Simulation summary

r2SCAN+rVV10 run on otherwise clean Si0.5Ge0.5(001)-2×1, strained to the lattice of Si (−2.0%), reaction BCl* → B* + Cl* (decomposition of an adsorbed fragment; the group's Cl moves to a surface Ge atom that is bonded to its site) bridging neighbouring atoms of two dimers in one row (Si and Si), 2.36 nm² cell (remark: a state with two lone dangling bonds may have a lower, spin-polarized form; one random arrangement of the alloy; the reference surface relaxed to a lower form) finished: r(Cl-Ge), bond formed, in the product geometry = 2.19 angstrom